Simulation summary

According to r2SCAN with half a core hole, an O atom (of a hydroxyl; neighbours Ga at 1.98 Å (which has 5 O), Zn at 2.04 Å (5 O), Ga at 2.26 Å (5 O); H at 0.967 Å; 0.97 Å from the defect) at interstitial H (charge +1; as a hydroxyl; nearest metals Zn at 2.4 Å, Ga at 2.6 Å, Ga at 2.6 Å, In at 3.1 Å and Zn at 3.2 Å) in a-InGaZnO4 at a low density of 5.53 g/cm³ (smeared by 1 eV, energy axis anchored to the peak position measured for ZnO) (remark: such values missed their lab check; a learned potential made the glass) has an onset of the O K-edge absorption (where the cross-section reaches 0.25 Mb) of 534.21 eV, a centroid of the O K-edge absorption (over 528 to 548 eV) of 540.26 eV, a peak energy of the O K-edge absorption (1st of 4 peaks) of 537.2 eV, a peak energy of the O K-edge absorption (2nd of 4 peaks) of 539.7 eV, a peak energy of the O K-edge absorption (3rd of 4 peaks) of 541.5 eV and a peak energy of the O K-edge absorption (4th of 4 peaks) of 546.9 eV.